With DFT-PBE, we obtain for rock-salt hafnium carbide in Fm-3m a B0 of 240 GPa. As measured, HfC (Fm-3m) has a bulk modulus of 241 GPa (298 K). With DFT-PBEsol, we obtain for BaCaZr2O6 in Fm-3m a B0 of 165 GPa. Calculations on TiMoCu6 in Pmm2 with PET-OMAD-S (machine-learned potential) yield a B0 of 163 GPa. With DFT (r2SCAN), we obtain for Pt in Fm-3m a B0 of 272 GPa. Measurements on Pt (Fm-3m) find a bulk modulus of 280 GPa. Calculations on NaSbO3 in Pm-3m with DFT (r2SCAN) yield a B0 of 181 GPa. Calculations on KBiS2 in R-3m with DFT-PBE yield a B0 of 38 GPa. With MACE-MPA-0 (machine-learned potential), we obtain for NaCu4Bi2 in R-3m (remark: doubtful: it relaxed to a cell whose proportions differ from the given one's by over 8%) a B0 of 35 GPa. Calculations on HfCoNiSi2 in I-4m2 with PET-OMat-S (machine-learned potential) yield a B0 of 179 GPa.